DFT results

Calculations on FeSSeZn (space group No. 8) with DFT (PBE) yield a largest spin moment on one atom of 3.103 μB.